Computed values

formula  space group  case  functional  remark  result
WCuAl intermetallic  P3₁12  -  mBEEF  -  energy of formation 0.18 eV/atom
cubic perovskite BaNbO3  Pm-3m  -  DFT (LDA)  -  density of states within about 0.4 eV of the Fermi level 0.254 states/eV per atom
In₃Zn₃Co₃Zr₂Hf  Imm2  +1.5% biaxial (001) strain at constant perpendicular cell length  PET-MAD-S 1.6 (machine-learned potential)  without LO-TO splitting  top optical phonon 217 cm-1
Hf₄N₄SO  Cmmm  -  hybrid DFT (HSE06)  -  calculated band gap 2.53 eV